* a-InGaZnO4 at a low density of 5.53 g/cm³, O atom (bonded to 2 In and 2 Zn at 1.92 to 2.23 Å), defect-free, quenched sample 3: LAK on r²SCAN geometries (remark: such values missed their lab check; a learned potential made the glass) C_Q(¹⁷O) -1.27 MHz
* amorphous phase of In-Ga-Zn-O with 1:4:1 cation stoichiometry, O atom (bonded to 1 In and 2 Ga; 3.31 Å from the defect) at interstitial H (charge -1; as a hydroxyl; nearest metals Ga at 2.4 Å, Ga at 2.5 Å, Ga at 2.9 Å, In at 3.1 Å and Ga at 3.3 Å): LAK on r²SCAN geometries (remark: such values missed their lab check; a learned potential made the glass; metals trap two of the electrons, and in HSE06 such forms are almost never as stable as charge +1) C_Q(¹⁷O) 5.38 MHz
* amorphous phase of In-Ga-Zn-O with 3:1:1 cation stoichiometry, O atom (bonded to 2 In and 1 Ga at 1.82 to 2.23 Å), defect-free, quenched sample 4: r²SCAN (remark: such values missed their lab check; a learned potential made the glass; the sign means little, as η is near 1) C_Q(¹⁷O) 3.09 MHz, quadrupolar asymmetry parameter η_Q 0.93
* amorphous phase of In-Ga-Zn-O with 3:1:2 cation stoichiometry, O atom (bonded to 4 In at 2.15 to 2.27 Å), defect-free, quenched sample 3: r²SCAN (remark: such values missed their lab check; a learned potential made the glass) C_Q(¹⁷O) 3.45 MHz, quadrupolar asymmetry parameter η_Q 0.37
* amorphous In-Ga mixed oxide with a molar In-to-Ga ratio of 1:1, O atom (bonded to 2 In and 1 Ga; 3.02 Å from the defect) at an O vacancy (charge +2; the missing O was bonded to 1 In and 2 Ga; nearest metals Ga at 1.7 Å, Ga at 1.8 Å, In at 2.1 Å, Ga at 3.0 Å and Ga at 3.2 Å): HSE06 on r²SCAN geometries (remark: such values missed their lab check; a learned potential made the glass) C_Q(¹⁷O) 6.26 MHz
* amorphous phase of In-Ga-Zn-O with 4:2:3 cation stoichiometry, O atom (bonded to 3 In and 1 Ga; 2.89 Å from the defect) at an O vacancy (charge 0; the missing O was bonded to 2 In, 1 Ga and 1 Zn; nearest metals In at 1.7 Å, Zn at 1.9 Å, In at 2.5 Å, Ga at 2.6 Å and Zn at 3.5 Å): HSE06 on r²SCAN geometries (remark: such values missed their lab check; a learned potential made the glass; it may ionize in a larger cell; the sign means little, as η is near 1) C_Q(¹⁷O) 3.13 MHz
* amorphous Ga-Zn mixed oxide with a molar Ga-to-Zn ratio of 2:1, O atom (bonded to 3 Ga; 3.11 Å from the defect) at an O vacancy (charge +2; the missing O was bonded to 1 Ga and 2 Zn; nearest metals Ga at 1.9 Å, Zn at 2.9 Å, Ga at 2.9 Å, Zn at 3.0 Å and Zn at 3.1 Å): r²SCAN (remark: such values missed their lab check; a learned potential made the glass; the sign means little, as η is near 1) C_Q(¹⁷O) 4.44 MHz, quadrupolar asymmetry parameter η_Q 0.90
* amorphous phase of In-Ga-Zn-O with 2:1:1 cation stoichiometry, O atom (bonded to 2 In, 1 Ga and 1 Zn; 2.87 Å from the defect) at an O vacancy (charge +2; the missing O was bonded to 2 In and 2 Zn; nearest metals Zn at 2.2 Å, Zn at 2.4 Å, In at 2.5 Å, In at 2.7 Å and Ga at 2.9 Å): LAK on r²SCAN geometries (remark: such values missed their lab check; a learned potential made the glass; includes a lasting rearrangement of the glass) C_Q(¹⁷O) 2.33 MHz